Ba2ZnO3 (C2/c, monoclinic)
functional: G0W0 from r2SCAN, before the exciton
calculated G0W0 band gap without excitonic effects: 4.87 eV

Y2Te5 (Cmcm, orthorhombic)
functional: r2SCAN+D4
shear modulus of elasticity: 24 GPa
Young modulus: 61 GPa

Sr(IO3)2·H2O (P21/c, monoclinic), gap: HSE06, wavelength: 589, thickness: 500
functional: r²SCAN
calculated Kane energy parameter of the lowest vertical band-to-band transition: 0.26 eV

In2GeSe (I-42d)
functional: r²SCAN
atomic volume: 30 A^3/atom